First-principles data

Within HSE06, a neutral Cu vacancy defect (site 2 of 4) in PtPd2Cu9 (P4/mmm, no. 123) (48-atom cell) is found to have an average DOS within approximately ±0.4 eV of the Fermi level of 0.241 states/eV per atom.

A neutral In vacancy defect (4-fold site) in ordered Sn0.5Ge0.5In2Se4 (R3m, no. 160) (28-atom cell) was studied in HSE06, where its average DOS within approximately ±0.4 eV of the Fermi level equals 0.077 states/eV per atom.

Within PBEsol, a neutral Ru vacancy defect (site 2 of 4) in Ru2Co3Ni (Pm, no. 6) (36-atom cell) is found to have an average DOS within approximately ±0.4 eV of the Fermi level of 1.301 states/eV per atom, a DOS spin polarization near EF of -13.39 %, a total spin magnetic moment of the cell of 27.29 μB and a highest spin moment of any atom of 1.713 μB.

Hf2Zr4CN5 (Pmmm) was studied in r2SCAN+D3(BJ), where its average DOS within approximately ±0.4 eV of the Fermi level equals 0.298 states/eV per atom.

An Al-on-Ir substitution in CuNiIrS4 (Imma, no. 74) (1 in 4) was studied in r2SCAN+SOC, where its average DOS within approximately ±0.4 eV of the Fermi level equals 0.421 states/eV per atom.

Within r2SCAN+D3(BJ)-ATM+SOC, a Ge-on-C substitution in WMo2C3 (P-62m, no. 189) (1 in 18) is found to have an average DOS within approximately ±0.4 eV of the Fermi level of 0.222 states/eV per atom.

Within PBEsol, Ta9Re2Si16 (P1) (far pair) is found to have an average DOS within approximately ±0.4 eV of the Fermi level of 0.393 states/eV per atom and a pair binding energy (negative = bound) of -0.256 eV.

Within PBEsol, Sc6GeTe5 (C2/m, no. 12) is found to have an average DOS within approximately ±0.4 eV of the Fermi level of 0.556 states/eV per atom, a VRH shear modulus G of 37.18 GPa, an E_VRH of 94.55 GPa, a highest Γ-point phonon frequency of the simulation cell of 258.7 cm^-1, a ν_VRH of 0.271 and a longitudinal acoustic velocity (polycrystalline average) of 4.564 km/s.

A neutral Ba vacancy defect (next to 13 Ba and 1 Mg) in Ba8Mg (I4/mmm, no. 139) (27-atom cell) was studied in r2SCAN, where its average DOS within approximately ±0.4 eV of the Fermi level equals 1.467 states/eV per atom.

A neutral C vacancy in Zr2AuC (P21/m) (32-atom cell) was studied in r2SCAN, where its average DOS within approximately ±0.4 eV of the Fermi level equals 0.577 states/eV per atom.

Neutral O at an interstitial site in NbTi5C6 (P-3m1, no. 164) (48-atom cell) was studied in SG4, where its average DOS within approximately ±0.4 eV of the Fermi level equals 0.221 states/eV per atom.

A Sn-on-Sb substitution in half-Heusler TiNiSb (1 in 8) was studied in r2SCAN, where its average DOS within approximately ±0.4 eV of the Fermi level equals 1.095 states/eV per atom.

A Co-on-Pd substitution (site 4 of 4) in Fe2Pd9Bi (P4/mmm, no. 123) (1 in 18) was studied in r2SCAN+rVV10, where its average DOS within approximately ±0.4 eV of the Fermi level equals 0.612 states/eV per atom, its DOS spin polarization near EF equals -42.37 %, its total spin magnetic moment of the cell equals 20.18 μB and its highest spin moment of any atom equals 3.644 μB.

A neutral Ir vacancy defect (site 2 of 3) in ordered YIr2Ge0.5Si1.5 (P-4m2, no. 115) (30-atom cell) was studied in r2SCAN, where its average DOS within approximately ±0.4 eV of the Fermi level equals 0.460 states/eV per atom.

Within PBEsol, SrMg2YAu4 (R-3m) is found to have an average DOS within approximately ±0.4 eV of the Fermi level of 0.504 states/eV per atom.

BaSr2Ag6 (P6/mmm) was studied in PBEsol, where its average DOS within approximately ±0.4 eV of the Fermi level equals 0.401 states/eV per atom.

Within HSE06, Li6Zn5Sn (Immm) is found to have an average DOS within approximately ±0.4 eV of the Fermi level of 0.229 states/eV per atom.

Within optB88-vdW, Ge substituting for P (next to 3 Al and 1 In) in InAl5N3P3 (P3m1) (1 in 12) is found to have an average DOS within approximately ±0.4 eV of the Fermi level of 0.088 states/eV per atom.

Neutral H at an interstitial site in Zr2PdZn2 (P4/mbm, no. 127) (30-atom cell) was studied in GAM, where its average DOS within approximately ±0.4 eV of the Fermi level equals 0.818 states/eV per atom.

Within r2SCAN, a Ca-on-Sr substitution in Sr2Zn7Al (C222, no. 21) (1 in 6) is found to have an average DOS within approximately ±0.4 eV of the Fermi level of 0.434 states/eV per atom.

Within r2SCAN+SOC, Hf2Pt9Ga (P4/mmm, no. 123) is found to have an average DOS within approximately ±0.4 eV of the Fermi level of 0.372 states/eV per atom.

Within r2SCAN, Rh substituting for Ta in Ta2Si (I4/mcm) (1 in 16) is found to have an average DOS within approximately ±0.4 eV of the Fermi level of 0.532 states/eV per atom.

Within r2SCAN+SOC, an Ag-on-Ti substitution in TiMo4 (R-3m, no. 166) (1 in 7) is found to have an average DOS within approximately ±0.4 eV of the Fermi level of 0.626 states/eV per atom.

MgPt5As (P4/mmm, no. 123) was studied in PBEsol, where its average DOS within approximately ±0.4 eV of the Fermi level equals 0.438 states/eV per atom.